Calculated properties

Compound & Case & Method & Remark & Reaction energy relative to isolated adsorbed species, without coadsorbate interactions [eV] \\
\hline
the reaction Ru(CO)2* → Ru(CO)* + CO* on Ru(0001) precovered with 11.8 O per nm² & 1.02 nm² cell & r2SCAN+rVV10//rev-vdW-DF2 & this method puts whole depositions too far uphill & -0.02 \\
surface reaction SiHCl3_ads → SiCl3_ads + H_ads on single-crystal Mo(110) & - & r2SCAN+rVV10//rev-vdW-DF2 & not checked against measurements & -2.22 \\